First-principles data

TiP2O6F2 (P-3, No. 147) by MS1 (remark: doubtful: it includes the strain energy of another functional's geometry) => energy of formation -2.7 eV per atom
CsRb2BiF6 (R3, No. 146) by SevenNet-0 (machine-learned potential) => energy of formation -2.7 eV per atom
Cu2ZnPbS2Se2 (Fmm2, No. 42) by HSE => energy of formation -0.4 eV per atom
NaBeN (P6_3/mmc, No. 194) by LDA => energy of formation -0.7 eV per atom
K2NaH2F (Cmcm) by r²SCAN+D4 => energy of formation -1.2 eV per atom
Mg3HgO4 (P-6m2, No. 187) by GGA-PBEsol => energy of formation -2.0 eV per atom
Bi2Sb2SeSTe4 (P2/m, No. 10) by SCAN+rVV10 => energy of formation -0.2 eV per atom
ZnGePAs (Cc, No. 9) by PET-OMat-S (machine-learned potential) => energy of formation -0.2 eV per atom
InGa3P2Sb2 (R3m, No. 160) by LDA => energy of formation -0.1 eV per atom
BiSbSe2Te (Cm) by r²SCAN+D3(BJ) => energy of formation -0.3 eV per atom
CaZn2AlSi (I-4m2, No. 119) by GGA-PBEsol => energy of formation -0.3 eV per atom
Zr5VC6 (P-3m1, No. 164) by r²SCAN+rVV10 => energy of formation -0.9 eV per atom
BiInS3 (Cmc2_1, No. 36) by LDA => energy of formation -0.5 eV per atom
CsAuH3 (I4/mmm) by BLYP => energy of formation -0.2 eV per atom
Ga4AlN2P3 (R3m) by r²SCAN+SOC => energy of formation -0.4 eV per atom
ZrTi2Ag (P4/mmm, No. 123) by LDA => energy of formation 0.0 eV per atom
Tl2PdHgBr6 (C2/m, No. 12) by SevenNet-l3i5 (machine-learned potential) => energy of formation -0.7 eV per atom
RuGa2Al6 (P-62m, No. 189) by TM => energy of formation -0.2 eV per atom
GaAl2As3 (P31m, No. 157) by GGA-PBEsol => energy of formation -0.4 eV per atom
Nb2V2CN3 (P3m1) by optB88-vdW (remark: doubtful: it includes the strain energy of another functional's geometry) => energy of formation -1.0 eV per atom
In2AsBi (I-42d, No. 122) by GGA-PBEsol => energy of formation -0.1 eV per atom
RhCu2Al4 (R-3m, No. 166) by SevenNet-l3i5 (machine-learned potential) => energy of formation -0.5 eV per atom
LaRhP (I4_1md, No. 109) by r²SCAN+rVV10 => energy of formation -1.4 eV per atom
Ta4GeSn3 (P-43m, No. 215) by GGA-PBEsol => energy of formation 1.5 eV per atom